Simulation summary

With r2SCAN, we obtain for MgF2 (P4_2/mnm) (rutile-type structure, uniaxial tension along [001], other stresses relaxed) (remark: past the first instability in r2SCAN) a true tensile stress at 35% strain of 24.3 GPa, a true tensile stress at 37.5% strain of 24.1 GPa and a true tensile stress at 40% strain of 23.7 GPa.
With r2SCAN, we obtain for GaN (F-43m) (stretched along [100], otherwise unconstrained) a true tensile stress at 15% strain of 34.5 GPa, a true tensile stress at 17.5% strain of 40.8 GPa, a true tensile stress at 20% strain of 47.0 GPa, a true tensile stress at 22.5% strain of 52.7 GPa, a true tensile stress at 25% strain of 58.1 GPa and a true tensile stress at 27.5% strain of 62.7 GPa.